First-principles data

PBEsol, with HSE06's band energies predicts that Zn$_5$OS$_4$ (space group I$\bar{4}$, no. 82) (carriers: holes) has an acoustic-phonon share of the inverse hole mobility 1/μ$_h$ (nearest 5%) of 10 % and a hole DOS effective mass from the HSE06 band structure of 1.52 m_0.
PBEsol, with HSE06's band energies gives LaTlS$_2$ (space group R$\bar{3}$m, no. 166) (carriers: holes) an acoustic-phonon share of the inverse hole mobility 1/μ$_h$ (nearest 5%) of 0.00 % and a hole DOS effective mass from the HSE06 band structure of 0.40 m_0.
PBEsol, with HSE06's band energies gives Al$_3$LiSiAs$_2$ (space group P3m1, no. 156) (carriers: holes) an acoustic-phonon share of the inverse hole mobility 1/μ$_h$ (nearest 5%) of 10 % and a hole DOS effective mass from the HSE06 band structure of 0.65 m_0.
PBEsol, with HSE06's band energies predicts that Be$_4$Te$_3$S (space group I$\bar{4}$2m, no. 121) (carriers: holes) has an acoustic-phonon share of the inverse hole mobility 1/μ$_h$ (nearest 5%) of 20 % and a hole DOS effective mass from the HSE06 band structure of 0.61 m_0.
PBEsol, with HSE06's band energies predicts that AlGa$_3$TeSe$_3$ (space group P3m1, no. 156) (carriers: holes) has an acoustic-phonon share of the inverse hole mobility 1/μ$_h$ (nearest 5%) of 0.00 % and a hole DOS effective mass from the HSE06 band structure of 0.59 m_0.
PBEsol, with HSE06's band energies predicts that In7AlP8 (space group F-43m) has an acoustic-phonon share of the inverse hole mobility 1/μ$_h$ (nearest 5%) of 20 %, a momentum scattering time of holes of 54 fs, a hole mobility along the highest-mobility axis (full matrix elements) of 150 cm² V⁻¹ s⁻¹, an absolute value of the Seebeck coefficient S at p = 10¹⁸ cm⁻³ (p-type, same model) of 460 uV/K, a hole DOS effective mass from the HSE06 band structure of 1.03 m_0 and a hole mobility weighted by the density-of-states effective mass to the power 3/2 of 160 cm² V⁻¹ s⁻¹.
PBEsol, with HSE06's band energies gives MoWSe$_4$ (space group P$\bar{6}$m2, no. 187) (carriers: holes) an acoustic-phonon share of the inverse hole mobility 1/μ$_h$ (nearest 5%) of 50 % and a hole DOS effective mass from the HSE06 band structure of 0.77 m_0.
PBEsol, with HSE06's band energies gives AgScSe2 (space group P-3m1) (carriers: holes) an acoustic-phonon share of the inverse hole mobility 1/μ$_h$ (nearest 5%) of 0.00 % and a hole DOS effective mass from the HSE06 band structure of 0.33 m_0.
PBEsol, with HSE06's band energies predicts that AgMgBeAlTe4 (space group I-4) (carriers: holes) has an acoustic-phonon share of the inverse hole mobility 1/μ$_h$ (nearest 5%) of 10 % and a hole DOS effective mass from the HSE06 band structure of 0.70 m_0.
PBEsol, with HSE06's band energies gives AlAgSeS (space group Cc, no. 9) an acoustic-phonon share of the inverse hole mobility 1/μ$_h$ (nearest 5%) of 5 %, a momentum scattering time of holes of 10 fs, a hole mobility along the highest-mobility axis (full matrix elements) of 25 cm² V⁻¹ s⁻¹, an absolute value of the Seebeck coefficient S at p = 10¹⁸ cm⁻³ (p-type, same model) of 580 uV/K, a hole DOS effective mass from the HSE06 band structure of 2.48 m_0 and a hole mobility weighted by the density-of-states effective mass to the power 3/2 of 56 cm² V⁻¹ s⁻¹.
PBEsol, with HSE06's band energies gives GaSiAsSe (space group P$\bar{3}$m1, no. 164) an acoustic-phonon share of the inverse hole mobility 1/μ$_h$ (nearest 5%) of 15 %, a momentum scattering time of holes of 50 fs, a μ$_h$ along c (tetragonal, trigonal or hexagonal) of 540 cm² V⁻¹ s⁻¹, a hole mobility along the highest-mobility axis (full matrix elements) of 540 cm² V⁻¹ s⁻¹, an absolute value of the Seebeck coefficient S at p = 10¹⁸ cm⁻³ (p-type, same model) of 360 uV/K and a hole DOS effective mass from the HSE06 band structure of 0.49 m_0.